BiI2Br (space group #1) by rVV10 → hole effective mass m_h* harmonically averaged over directions 1.044 m_e, Hill shear modulus 6.37 GPa, Young's modulus (Voigt–Reuss–Hill average) 16.54 GPa, maximum zone-centre vibrational frequency of the computational cell 142.1 cm^-1, energy relative to the composition-weighted average of BiBr3 and BiI3 in their R-3 forms 5.169 meV/atom, ν (Hill average) 0.297
CaV2O5 (space group #63) by r2SCAN+D3(BJ) → hole effective mass m_h* harmonically averaged over directions 5.635 m_e, maximum local spin moment 0.775 μB
ReSeTe (space group #2), two-dimensional (2D) nanosheet, 2-layer by rev-vdW-DF2 → hole effective mass m_h* harmonically averaged over directions 0.869 m_e
CdZn2Te3 (space group #36) by DFT (PBEsol) → hole effective mass m_h* harmonically averaged over directions 0.204 m_e, Hill shear modulus 19.70 GPa, Young's modulus (Voigt–Reuss–Hill average) 51.83 GPa, ν (Hill average) 0.316, longitudinal sound velocity v_l (polycrystalline) 3.548 km/s
Cs2CdGeS2O2 (space group C2) by r2SCAN meta-GGA → hole effective mass m_h* harmonically averaged over directions 1.607 m_e
Al6N4AsP (space group Cm) by HSE06 hybrid DFT → hole effective mass m_h* harmonically averaged over directions 0.944 m_e, energy relative to the composition-weighted average of Al3N2P and Al3N2As in their Cmc21 forms 1.629 meV/atom
Cs2SrMnBr6 (space group #164) by r2SCAN meta-GGA (remark: doubtful) → hole effective mass m_h* harmonically averaged over directions 2.542 m_e
InGaSe2 (space group Pmma) by DFT-LDA → hole effective mass m_h* harmonically averaged over directions 0.169 m_e